- amorphous Ta₂O₅ surface with OH at an areal density of 4.7 nm⁻², surface Ta atom (bonded to 6 O; 3.8 Å below the adsorbate-free surface's top heavy atom) beside the adsorbed product of the step O-H* + O-Ta(NtBu)(NEt2)2* → (O)2Ta(NtBu)(NEt2)* + HNEt2 (earlier: Ta(NtBu)(NEt2)3 binds at O-H and loses NEt2 as HNEt2), θ = 0.79 nm⁻²: r²SCAN+rVV10 (remark: one small patch, and a learned potential made the glass; the surface is metastable, as it has a lower form; the product may have lower forms) shortest bond length Ta-O 1.86 Å, longest bond length Ta-O 2.38 Å